Calculated properties

Within r2SCAN, cotunnite-type BaH2 is found to have a ratio of bulk to shear moduli (K/G) of 1.72, a longitudinal sound velocity of 3.64 km s⁻¹, a sound velocity v_T (shear mode) of 2.08 km s⁻¹, an average sound velocity of 2.32 km s⁻¹, a Debye temperature T_D of 261 K and a minimum lattice thermal conductivity κ_min of 0.62 W/mK.
NaCa3RhO6 [R-3c] was studied in r2SCAN, where its E(VB) − E(VB−1) in the spin channel of the valence-band maximum equals 0.00 eV.
Ag2Co3(P2O7)2 [P-1] was studied in r2SCAN+U, where its log-log slope of magnetic moment versus volume equals 0.02 and its B equals 102 GPa.
RhAu2Bi8 [C2/m] was studied in r2SCAN+rVV10, where its interband part of Im ε(ω) at a photon energy of 0.5 eV equals 94, its interband part of Im ε(ω) at a photon energy of 0.75 eV equals 68, its interband part of Im ε(ω) at a photon energy of 1 eV equals 54, its interband part of Im ε(ω) at a photon energy of 1.25 eV equals 45, its interband part of Im ε(ω) at a photon energy of 1.5 eV equals 37 and its interband part of Im ε(ω) at a photon energy of 2 eV equals 27.
K2TiF6 [P-3m1] was studied in r2SCAN, where its formation energy from the elements equals -3.53 eV atom⁻¹.
Within r2SCAN+U, Pb2V3O9 [P1] is found to have a calculated E_g^dir of 1.57 eV and a calculated energy gap including spin-orbit interaction of 1.55 eV.
Within r2SCAN, AcHg2Al2 [P4/nmm] is found to have an average volume per atom of 23.7 Å³ per atom.
YMgRh2 [Fm-3m] was studied in r2SCAN, where its interband part of Im ε(ω) at a photon energy of 3 eV equals 7.4 and its interband part of Im ε(ω) at a photon energy of 5 eV equals 6.7.
Within r2SCAN, Ta5RuRh4 [P4/mmm] is found to have an average volume per atom of 15.7 Å³ per atom.
K2BaSb2O7 [I4/mmm] was studied in HSE06, where its calculated E_g^dir equals 2.08 eV, its calculated energy gap including spin-orbit interaction equals 1.73 eV and its calculated smallest direct gap including spin–orbit coupling (SOC) equals 2.07 eV.
Within r2SCAN, LaYNiCu [Amm2] is found to have an elastic stiffness C44 of 12.5 GPa, an elastic stiffness C55 of 20.9 GPa and an elastic stiffness C66 of 20.4 GPa.
SrBi2 [Cmcm] was studied in r2SCAN+rVV10, where its formation energy from the elements equals -0.72 eV atom⁻¹.
Sc2Rh [Fddd] was studied in r2SCAN, where its bulk resistivity times mean free path along the axis where the product is largest equals 29.3 ×10⁻¹⁶ Ω m² and its spin polarization of the current equals -26 %.
Within r2SCAN, TiMnAu6 [C2/m] is found to have a magnetization of 0.40 T and a spin polarization P at the Fermi energy of -1 %.
RuMo2Te4 [P1] was studied in r2SCAN+rVV10, where its elastic stiffness C45 equals 0.8 GPa, its elastic stiffness C46 equals 0.8 GPa and its elastic stiffness C56 equals -0.2 GPa.
K4NaPu3O12 [C2/m] was studied in r2SCAN+U, where its average volume per atom equals 15.5 Å³ per atom.
fcc Kr [Fm-3m] was studied in r2SCAN with spin–orbit coupling, where its split-off energy Δ_so equals 0.70 eV, its valence-band spin splitting equals 0.00 meV, its spin-splitting parameter α of the valence band equals 0.00 eV Å, its magnitude of the conduction-band spin splitting equals 0.00 meV and its spin-splitting strength α in the conduction band equals 0.00 eV Å.
Within r2SCAN, Hf4Ta2C3As3 [C2/c] is found to have a formation energy from the elements of -0.99 eV atom⁻¹.
HfZr2Se6 [P-3m1] was studied in r2SCAN+rVV10 shifted to the HSE06 gap, where its refractive index n (λ → ∞) equals 3.17, its optical dielectric constant equals 10.1, its index of refraction n for 589 nm light equals 4.39, its birefringence in the long-wavelength limit equals 0.504, its Δn(589 nm) equals 0.841 and its energy at which direct absorption first reaches 1 per micrometre equals 1.86 eV.
SrGa4O7 [Pmn21] was studied in HSE06, where its calculated band gap equals 4.45 eV.
Within r2SCAN+rVV10, RbAg3Te2 [C2/m] is found to have a per-atom electron population of the occupied Rb(4p) states of 6.0, a centroid of the occupied Rb 4p PDOS (E_VBM = 0) of -11.74 eV, a per-atom electron population of the occupied Ag(4d) states of 9.9, a centroid of the occupied Ag 4d PDOS (E_VBM = 0) of -4.39 eV, a per-atom electron population of the occupied Te(5s) states of 1.8 and a centroid of the occupied Te 5s PDOS (E_VBM = 0) of -11.29 eV.
PtP2O6 [Pmna] was studied in r2SCAN, where its effective mass of electrons equals 4.50 m_0.
Ti4OS8Cl6 [C2/c] was studied in r2SCAN+rVV10, where its avg. Bader charge (Ti) equals 1.92 e, its avg. Bader charge (O) equals -1.27 e, its avg. Bader charge (S) equals -0.37 e and its avg. Bader charge (Cl) equals -0.58 e.
Sc2Mg3Pd4 [P-3m1] was studied in r2SCAN, where its avg. Bader vol. (Sc) equals 11.0 Å^3, its avg. Bader vol. (Mg) equals 6.5 Å^3 and its avg. Bader vol. (Pd) equals 28.6 Å^3.